DFT results

rubidium tin telluride (RbSnTe3) [P-1, triclinic] / r2SCAN+rVV10 / bulk modulus: 15 GPa
Sc7SbS5 [Cmcm, orthorhombic] / r2SCAN+rVV10 / bulk modulus: 101 GPa
Zn2CoTeO6 [C2/c] / r2SCAN+U (remark: the magnetic order is undecided) / net magnetic moment: 0.00 μB per atom
Hf3BN2 [P-3m1, trigonal] / DFT (r2SCAN) / shear modulus: 161 GPa / Young's modulus: 392 GPa
Ca2Ni16Ga [R3m] / DFT (r2SCAN) / volume: 12.5 Å³ per atom
potassium ruthenium phosphide (KRu2P2) [I4/mmm, tetragonal] / DFT (r2SCAN) / volume: 20.2 Å³ per atom
Ca2AgO2Br2 [I4/mmm, tetragonal] / r2SCAN+rVV10 / shear modulus: 24 GPa / Young's modulus: 64 GPa
rock-salt zinc monoxide, interstitial fluorine atom / r2SCAN, against HSE06's band edges / defect's donor level, below the conduction-band bottom: 0.56 eV / defect's deepest level, from the nearer band edge: 0.56 eV / defect's acceptor level, above the valence-band top: 2.17 eV
Cu2InGaO4 [P-3m1], (11-20) surface / DFT (r2SCAN) / adsorption energy of whole NH3 in r2SCAN: -1.25 eV
PbTb2Te4 [P2/m] / hybrid DFT (HSE06) (remark: 4f levels left out) / computed band gap: 1.62 eV [experiment: PbTb2Te4 (phase not stated): band gap = 0.49 eV]
titanium tantalum cobalt carbide (Ti7Ta8CoC16) [P-1, triclinic] / DFT (r2SCAN) / density: 9.99 g/cm³ / energy above competing phases: 92 meV/atom / cohesive energy: 7.72 eV/atom / states at Fermi level: 0.29 per eV per atom
calcium selenite [P2_1/c, monoclinic] / DFT (r2SCAN) / depth of the self-trapped hole's level: 1.70 eV / hole self-trapping energy: 0.63 eV / depth of the level of a hole self-trapped on O: 0.00 eV